Simulation summary

Compound & Symmetry & Functional & Remark & Result \\
\hline
PdIrHfMg & F-43m, no. 216 & r²SCAN & metallic, and in good metals electrons carry most of the heat & bulk-to-shear modulus ratio 4.09; longitudinal sound velocity 4.21 km s⁻¹; shear-wave speed c_s 1.81 km s⁻¹; mean sound velocity v_m 2.04 km s⁻¹; Debye temperature 239 K; κ_min 0.67 W/m-K \\
RuYF6 & R-3, no. 148 & r²SCAN & - & bulk elastic modulus 12 GPa \\